Calculated properties

r2SCAN predicts that Pd3PtSb in C2/m has a mean atoms-in-molecules (AIM) basin volume for Pd of 15.8 Å^3, a mean atoms-in-molecules (AIM) basin volume for Pt of 18.1 Å^3 and a mean atoms-in-molecules (AIM) basin volume for Sb of 16.6 Å^3. r²SCAN+U gives BaCu2CdF8 in I422 a mean atoms-in-molecules (AIM) basin volume for Ba of 22.9 Å^3, a mean atoms-in-molecules (AIM) basin volume for Cu of 11.0 Å^3, a mean atoms-in-molecules (AIM) basin volume for Cd of 13.6 Å^3 and a mean atoms-in-molecules (AIM) basin volume for F of 13.8 Å^3. r²SCAN+U+rVV10 predicts that Ag3MoBr6Cl2 in C2/m has a mean atoms-in-molecules (AIM) basin volume for Ag of 18.0 Å^3, a mean atoms-in-molecules (AIM) basin volume for Mo of 14.9 Å^3, a mean atoms-in-molecules (AIM) basin volume for Br of 31.5 Å^3 and a mean atoms-in-molecules (AIM) basin volume for Cl of 27.0 Å^3. r2SCAN predicts that Ra2YbB6O12 in R-3 has a mean atoms-in-molecules (AIM) basin volume for Ra of 28.2 Å^3, a mean atoms-in-molecules (AIM) basin volume for Yb of 14.8 Å^3, a mean atoms-in-molecules (AIM) basin volume for B of 1.6 Å^3 and a mean atoms-in-molecules (AIM) basin volume for O of 16.0 Å^3.